Calculated properties

We ran r2SCAN on Mg₂ZnCd₂S₅ (Imm2, No. 44) and found that its mean electronic relative permittivity is 4.706 and its long-wavelength refractive index (mean over directions) is 2.169.
We ran vdW-DF2 on La₂In₂TeSe₃ (Pm, No. 6) and found that its energy of formation is -1.35 eV/atom.
We ran HSE06 on ZrFe4Au (F-43m) (-1.5% biaxial strain in the (001) plane) and found that its volume is 14.5 Å³/atom.
We ran r2SCAN on BeHgCdS3 (Imm2) and found that its hole mass (harmonic mean over directions) is 0.364 m_e.